First-principles data

| compound | symmetry | theory | result |
|---|---|---|---|
| U₃BaCs₄S₁₂ | Im3̄m | r2SCAN+rVV10 | U–S nearest-neighbor distance 2.40 Å; Ba–S nearest-neighbor distance 2.93 Å; Cs–S nearest-neighbor distance 3.77 Å |
| AuRb₅I₄ | I4/mmm | r2SCAN+rVV10 | Rb–Au nearest-neighbor distance 3.49 Å; Rb–I nearest-neighbor distance 3.58 Å |
| PuPa₃Li₄S₈ | R3̄m | DFT (r2SCAN) | Li–S nearest-neighbor distance 2.68 Å; Pa–S nearest-neighbor distance 2.77 Å; Pu–S nearest-neighbor distance 2.81 Å |
| HgMgS₂ | I4̄2d | DFT (r2SCAN) | Mg–S nearest-neighbor distance 2.45 Å; Hg–S nearest-neighbor distance 2.57 Å |
| GaZn₁₁La | C2/m | DFT (r2SCAN) | Zn–Zn nearest-neighbor distance 2.52 Å; Zn–Ga nearest-neighbor distance 2.61 Å; La–Zn nearest-neighbor distance 3.19 Å |
| C₆H₁₄N₂O₁₀ | P1̄ | r2SCAN+rVV10 | H–O nearest-neighbor distance 0.97 Å; C–H nearest-neighbor distance 1.09 Å; O–N nearest-neighbor distance 1.22 Å |
| AlAu₃Mg₂Gd₃ | Amm2 | DFT (r2SCAN) | Au–Al nearest-neighbor distance 2.68 Å; Mg–Au nearest-neighbor distance 2.78 Å; Gd–Au nearest-neighbor distance 3.03 Å |
| Cs₈SI₃Cl₃ | R3̄m | r2SCAN+rVV10 | Cs–S nearest-neighbor distance 3.32 Å; Cs–Cl nearest-neighbor distance 3.50 Å; Cs–I nearest-neighbor distance 3.82 Å |
| AlCoFeSi | Pmmm | DFT (r2SCAN) | Co–Al nearest-neighbor distance 2.40 Å; Fe–Si nearest-neighbor distance 2.40 Å |
| PdNiBa₆ | P3̄1c | DFT (r2SCAN) | Ba–Ni nearest-neighbor distance 3.14 Å; Ba–Pd nearest-neighbor distance 3.20 Å |
| PdBa₃As₂ | Pnma | r2SCAN+rVV10 | Pd–As nearest-neighbor distance 2.73 Å; Ba–Pd nearest-neighbor distance 3.15 Å; Ba–As nearest-neighbor distance 3.24 Å |
| AlCeKS₄ | P2₁/m | r2SCAN+rVV10 | Al–S nearest-neighbor distance 2.20 Å; Ce–S nearest-neighbor distance 2.73 Å; K–S nearest-neighbor distance 3.09 Å |